DFT results

rev-vdW-DF2 predicts that Ga substituting for In (site 2 of 2) in In2Al3PAs4 (R3m) (1 in 8) has a theoretical widest DOS gap near the Fermi level EF of 0.590 eV and a theoretical energy separation between the highest filled and lowest empty states of 0.590 eV.